Relaxed structures from a DFT study of randomly placed Zn atoms on Ru sites in RuAl (Pm-3m); 2.8 per 100 lattice sites, or 6% of the Ru sites

They can include metastable forms, forms that only their symmetry keeps from distorting, and reference structures, such as a clean host or a free molecule. Many lattices were held, and may come from another functional. Learned potentials proposed many of the starting structures, and made any amorphous part.

A periodic cell (106 Al, 100 Ru and 6 Zn atoms), relaxed in PBEsol with the lattice free:
212
Lattice="-0.0013 -11.9411 5.9642 2.9785 -5.9725 -11.9327 14.8964 2.9875 2.9834" pbc="T T T"
Al 4.528 -7.39 -10.481
Zn 2.986 -8.964 -8.99
Ru 2.959 -5.996 -8.974
Ru 6.026 -5.959 -8.953
Zn 8.959 -5.948 -8.982
Ru 11.842 -5.98 -8.947
Ru 5.859 -8.95 -8.839
Al 4.381 -13.5 -7.551
Al 7.521 -10.439 -7.553
Al 4.442 -10.554 -7.487
Al 13.402 -7.469 -7.459
Al 7.443 -7.432 -7.462
Al 4.464 -7.283 -7.459
Al 4.47 -4.481 -7.452
Al 16.313 -4.411 -7.51
Al 10.387 -10.445 -7.447
Al 10.454 -7.533 -7.394
Al 13.409 -4.488 -7.447
Al 7.387 -4.428 -7.39
Al 10.516 -4.438 -7.389
Ru 2.971 -14.932 -5.974
Ru 5.927 -14.835 -5.984
Ru 3.048 -11.956 -5.966
Ru 8.838 -11.956 -5.975
Ru 11.896 -11.941 -5.971
Ru 8.834 -8.953 -5.963
Ru 14.889 -8.961 -5.962
Ru 3.106 -8.95 -6.042
Ru 2.906 -5.957 -5.954
Ru 8.945 -5.958 -6.009
Ru 11.915 -6.001 -5.976
Ru 14.975 -5.978 -5.966
Ru 2.959 -3 -5.978
Ru 8.965 -3.002 -5.975
Zn 5.993 -12.085 -5.945
Ru 11.92 -8.981 -5.944
Zn 5.934 -8.869 -5.934
Ru 5.971 -5.982 -5.933
Ru 5.94 -2.963 -5.942
Ru 11.95 -2.965 -5.94
Ru 14.894 -2.986 -5.909
Al 4.477 -16.415 -4.483
Al 7.392 -16.358 -4.545
Al 10.41 -13.442 -4.478
Al 13.406 -13.409 -4.48
Al 10.393 -10.457 -4.488
Al 13.408 -10.458 -4.474
Al 16.386 -10.445 -4.481
Al 10.419 -7.463 -4.482
Al 13.433 -7.458 -4.474
Al 13.383 -4.55 -4.531
Al 4.459 -4.457 -4.453
Al 7.46 -4.452 -4.462
Al 10.456 -4.474 -4.473
Al 16.401 -4.475 -4.471
Al 10.429 -1.489 -4.462
Al 16.41 -1.456 -4.522
Al 13.36 -1.414 -4.518
Al 4.399 -13.501 -4.402
Al 7.529 -13.53 -4.391
Al 4.386 -10.469 -4.399
Al 7.534 -10.462 -4.389
Al 16.358 -7.513 -4.407
Al 4.394 -7.366 -4.411
Al 7.522 -7.369 -4.414
Al 1.537 -4.404 -4.399
Ru 5.963 -11.949 -3.074
Ru 5.959 -8.943 -3.096
Ru 8.966 -15.038 -2.962
Ru 2.965 -14.94 -2.973
Ru 5.955 -14.936 -2.979
Ru 11.925 -14.92 -2.986
Ru 14.867 -14.903 -3.003
Ru 17.87 -14.916 -2.982
Ru 2.954 -11.961 -2.962
Ru 8.954 -11.969 -2.964
Ru 11.908 -11.942 -2.99
Ru 14.892 -11.935 -2.988
Ru 2.985 -8.965 -2.959
Ru 11.925 -8.96 -2.998
Ru 14.892 -8.969 -2.966
Ru 8.953 -8.94 -2.972
Ru 11.939 -5.977 -2.992
Ru 5.963 -5.943 -2.985
Ru 8.968 -5.938 -2.96
Ru 14.934 -5.916 -2.979
Ru 8.957 -2.98 -2.976
Ru 12.002 -2.982 -2.981
Ru 5.965 -2.898 -2.976
Ru 2.952 -5.94 -2.945
Ru 2.993 -2.956 -2.942
Zn 14.875 -2.966 -2.948
Al 7.444 -13.45 -1.497
Al 10.436 -13.456 -1.493
Al 4.476 -13.433 -1.495
Al 13.407 -13.425 -1.486
Al 16.366 -13.433 -1.499
Al 1.473 -10.458 -1.493
Al 4.496 -10.464 -1.514
Al 7.433 -10.454 -1.52
Al 16.388 -10.453 -1.494
Al 10.428 -10.44 -1.511
Al 13.4 -10.449 -1.495
Al 1.461 -7.453 -1.505
Al 4.495 -7.461 -1.518
Al 7.436 -7.452 -1.519
Al 10.452 -7.452 -1.509
Al 13.415 -7.459 -1.498
Al 16.411 -7.459 -1.509
Al 1.457 -4.471 -1.472
Al 4.484 -4.458 -1.485
Al 7.44 -4.458 -1.499
Al 10.472 -4.476 -1.503
Al 1.482 -1.481 -1.475
Al 10.438 -1.487 -1.503
Al 13.355 -4.545 -1.433
Al 16.454 -4.536 -1.446
Al 4.435 -1.529 -1.415
Al 7.498 -1.542 -1.43
Al 13.337 -1.417 -1.418
Ru 14.888 -2.98 -0.066
Ru 2.974 -11.943 -0.01
Ru 5.961 -11.944 0.031
Ru 8.943 -11.944 -0.018
Ru 11.89 -11.918 -0.02
Ru 14.889 -11.934 -0.004
Ru 5.963 -8.961 -0.034
Ru 11.917 -8.958 0.002
Ru 14.893 -8.959 -0.006
Ru 2.96 -8.937 -0.043
Ru 8.957 -8.932 -0.039
Ru 3.006 -5.989 -0.015
Ru 5.958 -5.967 0
Ru 8.935 -5.97 -0.017
Ru 11.903 -5.998 0.027
Ru 14.903 -5.978 -0.008
Ru 2.94 -3.015 0.027
Ru 5.955 -2.985 0.015
Ru 8.981 -3.023 -0.008
Ru 11.916 -2.981 0.013
Ru 2.994 0.02 -0.021
Ru 5.962 0.003 0.014
Ru 8.944 -0.003 -0.007
Ru 11.89 0.026 0.033
Ru 14.889 0.015 0.022
Al 4.406 -13.474 1.44
Al 7.511 -13.485 1.432
Al 4.413 -10.399 1.408
Al 7.515 -10.403 1.399
Al 7.506 -1.546 1.425
Al 1.491 -13.437 1.502
Al 1.498 -10.461 1.484
Al 13.408 -10.457 1.497
Al 16.362 -10.464 1.504
Al 10.409 -10.448 1.492
Al 1.489 -7.461 1.489
Al 4.481 -7.483 1.486
Al 7.449 -7.477 1.472
Al 10.413 -7.471 1.5
Al 13.416 -7.473 1.494
Al 1.55 -4.564 1.468
Al 4.452 -4.473 1.519
Al 7.444 -4.471 1.492
Al 10.414 -4.499 1.498
Al 13.417 -4.481 1.479
Al 4.402 -1.54 1.451
Al 10.407 -1.488 1.506
Al 13.409 -1.484 1.501
Al 10.405 1.495 1.51
Al 13.41 1.497 1.515
Ru 5.987 -9.064 2.94
Ru 14.885 -11.996 3.003
Ru 3.041 -11.938 2.981
Zn 5.965 -11.937 2.967
Ru 8.869 -11.938 2.978
Ru 11.905 -11.932 2.982
Ru 2.975 -8.964 2.961
Ru 8.935 -8.955 2.979
Ru 11.915 -8.961 2.978
Ru 14.891 -8.963 2.987
Ru 5.974 -5.983 2.955
Ru 8.921 -5.974 2.984
Ru 11.917 -5.972 2.974
Ru 14.893 -5.979 2.988
Ru 8.922 -2.993 2.992
Ru 11.889 -3.01 2.956
Ru 14.891 -2.993 2.98
Ru 5.948 -2.902 2.971
Ru 11.903 0.003 2.985
Ru 2.99 -5.99 3.06
Ru 14.889 0.005 3.072
Al 4.556 -7.557 4.379
Al 13.331 -1.556 4.405
Al 13.402 -10.455 4.482
Al 1.489 -10.444 4.46
Al 4.427 -10.389 4.517
Al 7.5 -10.404 4.533
Al 10.418 -10.448 4.464
Al 7.429 -7.468 4.464
Al 10.435 -7.45 4.462
Al 13.392 -7.482 4.466
Al 10.416 -4.483 4.476
Al 13.388 -4.475 4.46
Ru 14.864 -5.998 5.929
Ru 14.865 -2.951 5.937
Ru 5.967 -8.963 5.958
Ru 11.912 -8.961 5.971
Ru 14.893 -8.953 5.962
Ru 8.976 -8.912 5.957
Ru 11.914 -5.969 5.958
Al 7.515 -10.396 7.387
Al 13.402 -7.463 7.453

A periodic cell (106 Al, 100 Ru and 6 Zn atoms), relaxed in PBEsol with the lattice free:
212
Lattice="-2.9879 5.9642 -11.9118 2.9875 -11.9271 -5.9552 -14.934 -2.9805 -0.0007" pbc="T T T"
Al -10.517 -7.394 -16.452
Al -13.424 -7.447 -16.392
Al -7.414 -7.389 -16.437
Al -7.465 -4.466 -16.403
Al -4.549 -7.538 -16.293
Al -4.54 -4.406 -16.331
Al -1.423 -4.404 -16.332
Ru -2.969 -5.956 -14.999
Ru -11.873 -8.953 -14.896
Zn -8.973 -8.96 -14.911
Ru -11.945 -5.955 -14.897
Ru -8.992 -5.979 -14.933
Ru -5.993 -5.95 -14.909
Ru -14.909 -5.939 -14.873
Ru 0.045 -5.944 -14.924
Ru -14.936 -2.989 -14.889
Ru -11.943 -2.979 -14.891
Ru -8.962 -2.985 -14.897
Ru -5.996 -2.968 -14.873
Ru -2.984 -2.981 -14.886
Al -4.473 -7.367 -13.502
Al -1.415 -7.377 -13.484
Al -13.425 -10.438 -13.404
Al -13.425 -7.469 -13.42
Al -10.488 -7.405 -13.366
Al -7.508 -7.305 -13.423
Al -13.441 -4.456 -13.39
Al -10.449 -4.464 -13.398
Al -7.48 -4.474 -13.396
Al -4.476 -4.51 -13.421
Al -1.489 -4.496 -13.42
Al -16.436 -1.515 -13.401
Al -13.449 -1.502 -13.401
Al -10.446 -1.504 -13.397
Al -7.471 -1.501 -13.39
Al -4.48 -1.501 -13.398
Al -1.497 -1.495 -13.388
Al -7.467 1.504 -13.388
Al -4.478 1.503 -13.401
Al -10.522 -10.5 -13.35
Ru -8.894 -8.942 -12.005
Ru -11.952 0.033 -11.954
Ru -11.939 -8.936 -11.914
Zn -6.075 -8.939 -11.912
Zn -2.878 -8.949 -11.916
Ru -0.068 -8.923 -11.89
Ru -2.971 -6.051 -11.927
Ru -14.932 -5.971 -11.924
Ru -11.967 -5.976 -11.931
Ru -5.948 -6.041 -11.916
Ru 0.015 -5.954 -11.917
Ru -8.974 -5.947 -11.913
Ru -11.953 -2.978 -11.915
Ru -5.964 -2.999 -11.923
Ru -3.007 -3.029 -11.94
Ru -14.958 -0.018 -11.95
Ru -8.941 -0.016 -11.931
Ru -5.95 0.022 -11.934
Ru -2.995 -0.011 -11.912
Ru -14.949 2.983 -11.915
Ru -8.964 2.974 -11.872
Ru -5.976 3.034 -11.884
Ru -3.003 2.994 -11.929
Ru -14.94 -2.987 -11.845
Ru -8.961 -2.978 -11.844
Ru -11.951 2.978 -11.839
Al -13.396 -4.513 -10.463
Al -10.52 -4.503 -10.466
Al -7.408 -4.52 -10.482
Al -1.553 -1.575 -10.495
Al -13.4 -1.444 -10.486
Al -10.525 -1.444 -10.483
Al -7.389 -1.445 -10.488
Al -13.523 1.425 -10.488
Al -10.389 1.418 -10.46
Al -1.552 1.539 -10.484
Al -7.54 -10.489 -10.351
Al -13.445 -10.413 -10.423
Al -10.449 -10.399 -10.428
Al -13.444 -7.437 -10.416
Al -10.445 -7.438 -10.426
Al -7.556 -7.367 -10.365
Al -4.478 -4.489 -10.425
Al -1.49 -4.473 -10.427
Al -4.475 -1.509 -10.43
Al -16.419 1.481 -10.427
Al -7.467 1.485 -10.396
Al -4.474 1.496 -10.409
Al -4.425 4.405 -10.358
Al -4.484 -10.522 -10.332
Al -4.479 -7.353 -10.345
Al -1.412 -7.359 -10.349
Ru -2.99 -8.925 -9.054
Ru -11.925 -11.899 -8.957
Ru -5.982 -8.933 -9.033
Ru -11.979 0.033 -8.961
Ru -5.946 -0.019 -8.951
Ru -2.899 -0.031 -8.952
Ru -8.99 -11.95 -8.904
Ru -5.992 -11.948 -8.911
Ru -11.951 -8.928 -8.932
Ru -8.964 -8.922 -8.949
Ru 0.017 -8.929 -8.929
Ru -14.943 -5.893 -8.93
Ru -11.952 -5.95 -8.93
Ru -5.989 -5.939 -8.917
Ru -2.967 -5.939 -8.912
Ru 0.03 -5.924 -8.898
Ru -8.98 -5.849 -8.908
Zn -14.941 -2.984 -8.932
Ru -11.964 -2.967 -8.932
Zn -8.959 -2.965 -8.925
Ru -6.019 -2.979 -8.928
Ru -2.994 -2.988 -8.933
Ru -14.94 -0.078 -8.933
Ru -8.97 -0.114 -8.942
Ru -2.964 2.964 -8.917
Ru -9.071 2.954 -8.798
Ru -5.985 2.97 -8.83
Al -10.461 -10.403 -7.459
Al -7.462 -10.413 -7.468
Al -4.477 -10.419 -7.469
Al -1.546 -10.359 -7.514
Al 1.561 -10.373 -7.497
Al -4.48 -7.464 -7.48
Al -1.488 -7.459 -7.454
Al -10.449 -7.435 -7.456
Al -7.472 -7.441 -7.462
Al -10.479 1.329 -7.456
Al -7.477 1.386 -7.534
Al -4.391 1.413 -7.513
Al -10.477 -13.434 -7.44
Al -13.435 -10.435 -7.437
Al -13.437 -7.429 -7.436
Al -13.385 -4.521 -7.388
Al -10.524 -4.5 -7.381
Al -7.41 -4.505 -7.368
Al -4.49 -4.466 -7.441
Al -1.491 -4.452 -7.435
Al -1.556 -1.561 -7.375
Al -4.475 -1.485 -7.439
Al -13.398 -1.442 -7.39
Al -10.527 -1.441 -7.388
Al -7.385 -1.415 -7.368
Al -1.551 1.537 -7.369
Ru -11.934 -11.913 -5.959
Ru -8.978 -11.897 -5.991
Ru -5.972 -11.913 -5.97
Ru -2.904 -11.91 -5.976
Ru 2.929 -11.929 -5.958
Ru 0.004 -9 -5.956
Ru -11.944 -8.934 -5.954
Ru -8.958 -8.934 -5.968
Ru -5.973 -8.931 -5.974
Ru -2.99 -8.936 -5.975
Ru -2.989 -5.971 -5.959
Ru -0.003 -5.969 -5.957
Ru -14.94 -2.991 -6.021
Ru -11.952 -2.979 -5.951
Ru -8.956 -2.956 -6.019
Zn -0.003 -11.931 -5.947
Ru -11.943 -5.996 -5.908
Ru -8.964 -5.959 -5.95
Ru -5.952 -5.986 -5.937
Ru -5.961 -2.967 -5.94
Ru -3.012 -3.006 -5.922
Ru 0.001 -2.989 -5.942
Ru -14.956 -0.013 -5.924
Ru -11.966 0.024 -5.918
Ru -2.982 -0.012 -5.94
Ru -8.952 0.062 -5.932
Ru -5.944 0.114 -5.934
Al -10.447 -10.424 -4.47
Al -7.472 -10.422 -4.49
Al -13.444 -7.484 -4.461
Al -10.437 -7.465 -4.452
Al -7.468 -7.458 -4.467
Al -4.478 -7.468 -4.462
Al -1.494 -7.471 -4.474
Al 1.492 -7.463 -4.469
Al -13.447 -4.459 -4.474
Al -10.44 -4.452 -4.469
Al -7.478 -4.469 -4.482
Al -4.487 -4.487 -4.451
Al -1.495 -4.488 -4.466
Al -13.454 -1.508 -4.473
Al -10.452 -1.491 -4.467
Al -7.463 -1.475 -4.471
Al -1.494 -1.491 -4.459
Al -1.506 1.475 -4.453
Al -4.478 -1.477 -4.445
Al -4.384 1.42 -4.375
Ru -11.948 -5.962 -2.983
Ru -8.959 -5.96 -2.972
Ru -5.978 -5.968 -2.974
Ru -2.985 -5.973 -2.973
Ru -0.007 -5.978 -2.979
Ru -14.936 -2.985 -2.984
Ru -11.949 -2.976 -2.98
Ru -8.954 -2.977 -2.978
Ru -5.996 -3.004 -2.991
Ru -2.985 -2.993 -2.974
Ru 0.025 -3.008 -2.999
Ru -5.964 -0.02 -2.953
Ru -2.965 -0.021 -2.866
Al -13.452 -4.462 -1.497
Al -7.461 -4.455 -1.48
Al -10.463 -4.449 -1.496
Al -4.534 -1.574 -1.521
Al -1.436 -1.557 -1.54
Al -10.452 -1.508 -1.472
Al -7.464 -1.502 -1.464

A periodic cell (106 Al, 100 Ru and 6 Zn atoms), relaxed in PBEsol with the lattice free:
212
Lattice="-0.0009 -5.9552 11.9014 -8.9652 8.9391 5.9545 -11.9508 -8.9368 -2.9765" pbc="T T T"
Al -13.469 -7.456 -1.472
Al -10.491 -7.512 -1.443
Ru -8.96 -5.954 -0.093
Ru -11.951 -8.936 0.002
Ru -14.953 -5.953 -0.001
Ru -11.955 -5.96 -0.005
Ru -8.962 -2.975 -0.021
Ru -5.944 -2.954 0.023
Ru -0.011 0.001 0.007
Al -13.459 -7.457 1.495
Al -10.438 -7.451 1.47
Al -16.439 -4.454 1.481
Al -13.464 -4.463 1.478
Al -10.442 -4.457 1.461
Al -7.476 -4.461 1.457
Al -4.459 -4.458 1.488
Al -16.384 -1.538 1.546
Al -13.457 -1.487 1.504
Al -10.46 -1.496 1.492
Al -7.475 -1.491 1.479
Al -4.465 -1.479 1.515
Al -1.506 -1.486 1.509
Al -4.47 1.496 1.491
Ru -8.942 -5.973 2.926
Ru -5.975 -5.961 2.915
Ru -11.949 -5.919 2.925
Ru -17.924 0.085 2.889
Ru -11.944 -8.927 2.968
Ru -8.957 -8.939 3.048
Ru -14.965 -5.989 2.953
Ru -17.929 -2.97 2.982
Ru -14.929 -3.005 2.996
Ru -11.952 -2.99 3.034
Ru -8.962 -2.979 2.963
Ru -5.982 -2.978 2.971
Ru -14.951 0.021 2.963
Ru -11.945 -0.003 2.974
Ru -8.95 0.024 2.954
Ru -6.005 0.026 2.956
Ru -2.999 0.001 3.003
Ru -8.978 2.983 2.979
Ru -5.983 2.986 2.978
Ru -2.988 -2.976 3.056
Al -10.508 -10.472 4.415
Al -13.388 -7.39 4.4
Al -10.506 -7.379 4.392
Al -7.422 -7.38 4.407
Al -13.509 -4.546 4.422
Al -10.379 -4.531 4.402
Al -4.542 -4.525 4.405
Al -13.492 -1.449 4.407
Al -10.395 -1.448 4.404
Al -4.55 -1.435 4.425
Al -1.46 -1.427 4.426
Al -13.313 -10.4 4.469
Al -16.43 -4.478 4.479
Al -7.486 -4.486 4.452
Al -19.411 -1.482 4.459
Al -16.43 -1.491 4.46
Al -7.483 -1.498 4.461
Al -16.381 1.429 4.52
Al -13.425 1.464 4.485
Al -10.462 1.484 4.469
Al -7.481 1.504 4.47
Al -4.497 1.477 4.469
Al -13.422 4.484 4.483
Al -10.472 4.47 4.465
Al -7.482 4.491 4.457
Ru -11.927 -8.881 5.948
Zn -8.97 -8.925 5.944
Ru -8.964 -6.039 5.95
Ru -11.943 -5.889 5.944
Zn -11.929 -2.996 5.95
Ru -9.021 -2.992 5.948
Ru -5.963 -3.003 5.927
Zn -2.997 -2.982 5.949
Ru -0.075 -2.993 5.905
Ru -11.94 -0.075 5.948
Ru -17.925 -0.008 5.942
Ru -8.967 -0.003 5.948
Ru -5.994 0 5.946
Ru -14.927 2.978 5.949
Ru -5.998 3.014 5.931
Ru -11.951 -11.903 5.953
Zn -14.948 -8.916 5.957
Ru -14.945 -6.05 5.951
Ru -5.975 -5.956 5.951
Ru -17.915 -2.976 5.962
Ru -14.883 -2.991 5.952
Ru -14.92 -0.034 5.966
Ru -11.942 2.974 5.953
Ru -8.971 2.99 5.955
Ru -8.991 5.941 5.981
Ru -11.942 5.963 5.969
Ru -2.999 -0.079 6.053
Al -10.584 -10.419 7.441
Al -4.47 -7.426 7.44
Al -16.439 -4.477 7.449
Al -7.48 -4.486 7.436
Al -19.406 -1.485 7.449
Al -16.44 -1.493 7.45
Al -7.482 -1.498 7.434
Al -4.637 -1.49 7.438
Al -16.442 1.469 7.408
Al -13.43 1.47 7.427
Al -10.458 1.476 7.434
Al -7.461 1.49 7.423
Al -4.559 1.535 7.384
Al -13.389 -10.47 7.47
Al -16.511 -7.377 7.512
Al -13.38 -7.379 7.491
Al -10.509 -7.387 7.506
Al -7.402 -7.406 7.492
Al -13.504 -4.542 7.473
Al -10.383 -4.535 7.489
Al -4.537 -4.504 7.492
Al -1.445 -4.51 7.501
Al -13.477 -1.439 7.492
Al -10.391 -1.443 7.496
Al -10.469 4.467 7.466
Al -7.461 4.482 7.455
Ru -8.955 -9.022 8.829
Ru -14.932 -8.947 8.818
Ru -2.989 -2.873 8.829
Zn -8.961 -11.902 8.939
Ru -11.958 -8.934 8.927
Ru -5.955 -8.934 8.928
Ru -2.982 -5.934 8.929
Ru -14.912 -2.978 8.895
Ru -11.951 -2.99 8.858
Ru -8.962 -2.986 8.928
Ru -5.991 -2.985 8.928
Ru -14.949 0.019 8.945
Ru -11.941 0.002 8.928
Ru -11.955 2.975 8.92
Ru -8.942 2.955 8.907
Ru -5.981 2.978 8.937
Ru -8.957 5.967 8.934
Ru -11.932 -11.926 8.983
Ru -14.959 -5.967 8.953
Ru -8.94 -5.994 8.95
Ru -5.968 -5.954 8.974
Ru -11.948 -5.918 8.968
Ru -17.933 -2.975 8.959
Ru -8.942 0.02 8.952
Ru -5.97 0.022 8.952
Ru -17.944 -5.933 9.051
Al -10.41 4.4 10.346
Al -13.466 -10.407 10.418
Al -16.385 -7.523 10.357
Al -13.452 -7.458 10.404
Al -10.458 -7.462 10.41
Al -7.467 -7.469 10.42
Al -4.458 -7.441 10.419
Al -13.453 -4.453 10.424
Al -10.448 -4.455 10.422
Al -7.481 -4.468 10.425
Al -1.502 -4.457 10.403
Al -19.48 -4.391 10.39
Al -16.386 -4.392 10.392
Al -4.461 -4.44 10.411
Al -16.383 -1.541 10.379
Al -13.433 -1.487 10.402
Al -10.476 -1.501 10.395
Al -7.471 -1.5 10.42
Al -13.433 1.514 10.41
Al -10.468 1.507 10.421
Al -7.456 4.465 10.422
Al -10.515 -10.354 10.464
Al -7.404 -10.358 10.46
Al -4.544 -1.549 10.452
Al -7.468 1.515 10.456
Ru -14.948 -8.93 11.898
Ru -11.976 -8.913 11.927
Zn -17.934 -5.963 11.896
Ru -14.983 -5.974 11.887
Ru -11.953 -5.958 11.9
Ru -8.974 -5.958 11.906
Ru -5.971 -5.953 11.904
Ru -2.992 -5.952 11.908
Ru -14.926 -2.962 11.905
Ru -11.951 -2.969 11.901
Ru -8.969 -2.967 11.909
Ru -5.992 -2.994 11.925
Ru -2.984 -2.97 11.889
Ru -14.954 0.028 11.879
Ru -11.955 0.011 11.901
Ru -9.003 -0.022 11.881
Ru -5.987 -0.01 11.903
Ru -8.971 2.992 11.911
Ru -11.955 3.058 11.907
Ru -17.929 -2.942 12.013
Al -7.538 1.422 13.329
Al -19.541 -4.454 13.393
Al -13.441 -4.47 13.378
Al -10.471 -4.459 13.382
Al -7.483 -4.45 13.38
Al -16.316 -4.439 13.377
Al -16.292 -1.483 13.392
Al -13.435 -1.474 13.389
Al -10.476 -1.482 13.395
Al -7.479 -1.476 13.399
Al -4.479 -1.479 13.381
Al -10.473 1.502 13.383
Ru -14.929 -2.977 14.926
Ru -11.957 -2.978 14.88
Ru -11.948 0.015 14.882
Ru -8.976 0.008 14.883
Ru -5.985 0.064 14.881
Ru -8.907 2.951 14.881
Al -7.524 1.44 16.441
Al -10.464 1.502 16.375
